Simulation summary

At the r2SCAN level, Co<sub>3</sub>Rh<sub>2</sub> (space group Immm) shows an electric field gradient V<sub>zz</sub> at Rh of 2.77 ×10²¹ V/m² and a η<sub>Q</sub>(Rh) of 0.66.
At the r2SCAN level, HfCo<sub>4</sub>Pd (space group F-43m) shows an optical absorption per unit volume of a small spherical particle in water between 400 and 700 nm of 15 μm²/μm³ and an optical absorption per unit volume of a small spherical particle in water between 700 and 1350 nm of 3.4 μm²/μm³.